HfMo₃Mn₈ (P3m1) was studied in r²SCAN, where its Hf 5d PDOS at EF (states/eV/Hf atom) equals 0.70, its Mo 4d PDOS at EF (states/eV/Mo atom) equals 1.00 and its Mn 3d PDOS at EF (states/eV/Mn atom) equals 0.46.
Within r²SCAN, Ba₄AgAu₃ (Pm) is found to have a DOS at EF with SOC of 0.61 per eV per atom.
Within r²SCAN, Y₂AgAu₃Zn₄ (P-4m2) is found to have an Y 4d PDOS per atom integrated over occupied states of 2.3, an yttrium 4d band centre (filled states only, Fermi level at zero) of -2.42 eV, an Ag 4d PDOS per atom integrated over occupied states of 9.8, a silver 4d band centre (filled states only, Fermi level at zero) of -5.11 eV, an Au 5d PDOS per atom integrated over occupied states of 9.7 and a gold 5d band centre (filled states only, Fermi level at zero) of -5.12 eV.
Ra2MgAs2 (Ibam) was studied in r²SCAN+rVV10, where its volume equals 33.8 Å³ per atom.
Gd(OH)₂Cl (P2₁/m) was studied in r²SCAN, where its energy difference from the first conduction band to the next with the same spin equals 0.00 eV, its effective hole mass equals 2.2 m_0, its density-of-states mass md* for holes equals 3.2 m_0, its NV (300 K) equals 1.5e+20 cm⁻³ and its E(VB) − E(VB−1) in the spin channel of the valence-band maximum equals 0.00 eV.
Within r²SCAN+rVV10, PbAcO₂I (P2₁/m) is found to have an average net Bader charge per Pb atom of 1.28 e, an average net Bader charge per Ac atom of 2.19 e, an average net Bader charge per O atom of -1.36 e and an average net Bader charge per I atom of -0.75 e.
TlMnF3 (Pm-3m) was studied in r²SCAN+U, where its Tl-site Vzz equals 0.00 ×10²¹ V/m², its Mn-site Vzz equals 0.00 ×10²¹ V/m², its F-site Vzz equals 5.70 ×10²¹ V/m² and its EFG asymmetry parameter η at the F site equals 0.00.
Within r²SCAN, α-MoSi₂ (I4/mmm) is found to have an absorption cross section per unit volume of a small sphere in water from 400 to 700 nm of 3.0 μm²/μm³ and an absorption cross section per unit volume of a small sphere in water from 700 to 1350 nm of 1.3 μm²/μm³.
Cs₃Au₂I₇ (I4/mmm) was studied in r²SCAN+rVV10, where its CIE L* equals 49, its redness (a*) equals 12, its CIELAB b* equals 14 and its C* value in CIELAB color space equals 18.
Gd6WO12 (R-3) was studied in HSE, where its computed lowest direct bandgap equals 4.45 eV and its computed band gap in the presence of spin-orbit coupling equals 4.27 eV.
CsBaNbSe₄ (P2₁/m) was studied in r²SCAN+rVV10, where its electron effective mass along [010] equals 0.97 m_0, its effective mass mn* for electrons 4° away from the a axis equals 2.9 m_0 and its effective mass of electrons at an angle of 4° to the normal of the ab plane equals 4.4 m_0.
Within r²SCAN+rVV10, Ag2TeI4 (I4/m) is found to have a computed lowest direct bandgap of 1.76 eV and a computed band gap in the presence of spin-orbit coupling of 1.69 eV.
Ba₂MnGaTe₅ (Cmc2₁) was studied in r²SCAN+rVV10, where its size of the spin moment per manganese atom with spin-orbit interaction included equals 4.19 Bohr magnetons and its total spin magnetization with SOC equals 4.07 μB per formula unit.
Within r²SCAN, CdGaAsS (R3m) is found to have a formation enthalpy of -0.62 eV atom⁻¹.
YScZn₁₇ (R3m) was studied in r²SCAN, where its optical reflectivity R at 450 nm equals 65 %, its optical reflectivity R at 550 nm equals 58 %, its optical reflectivity R at 633 nm equals 58 % and its optical reflectivity R at 650 nm equals 58 %.
Ba₄AlSn₃ (Pmm2) was studied in r²SCAN, where its Al magnetic moment equals 0.10 Bohr magnetons.
Within r²SCAN, CrFe₄ (Fmmm) is found to have an unscreened free-electron (Drude) plasma energy of 5.25 eV, a minimum principal-axis bare plasma energy ħω_p,min of 4.39 eV, a lowest plasmon excitation energy of 7.29 eV, a plasmonic figure of merit −ε′/ε″ at 633 nm of 0.06, a solar absorptance at zero transmittance of 37 % and a daylight transmission at 10 nm thickness of 18 %.
Within r²SCAN, CaNiRh₂Ga₄ (R-3m) is found to have an unscreened free-electron (Drude) plasma energy of 4.46 eV, a minimum principal-axis bare plasma energy ħω_p,min of 2.06 eV, a lowest plasmon excitation energy of 14.58 eV, a plasmonic figure of merit −ε′/ε″ at 633 nm of 0.50, a solar absorptance at zero transmittance of 41 % and a daylight transmission at 10 nm thickness of 36 %.
TlFeBr₂F (P4/mmm) was studied in r²SCAN+U shifted to the HSE06 gap, where its n(E ⊥ c) at 589 nm equals 2.28 and its index of refraction along c at a wavelength of 589 nm equals 2.17.
TaNb₂Pd (P4mm) was studied in r²SCAN, where its nearest-neighbour Nb–Nb distance equals 2.79 Å, its Ta–Nb nearest-neighbor distance equals 2.81 Å and its Ta–Pd nearest-neighbor distance equals 2.82 Å.
Rb₂SeCl₆ (Fm-3m) was studied in HSE, where its computed lowest direct bandgap equals 3.40 eV and its computed band gap in the presence of spin-orbit coupling equals 3.11 eV.
Li₂PbGeSe₂S₂ (C2) was studied in r²SCAN, where its effective mass of holes at 13° to the a-axis equals 0.47 m_0, its m*h,b equals 0.62 m_0 and its mh at 13° to the (001) plane normal equals 1.5 m_0.
Within r²SCAN + SOC, AgMnCr4S8 (F-43m) is found to have an orbital moment of Ag for a-axis magnetisation of 0.011 Bohr magnetons and an orbital moment of Cr for a-axis magnetisation of -0.020 Bohr magnetons.
Within r²SCAN+rVV10, the 121Sb Mössbauer spectrum of Ba₂ZnSbS₅ (Cmc2₁) is found to have a Sb Mössbauer isomer shift with respect to InSb of -3.74 mm/s, an e²qQ for Sb of 4.43 mm/s, a Sb-site Vzz of -10.1 ×10²¹ V/m² and an EFG asymmetry parameter η at the Sb site of 0.16.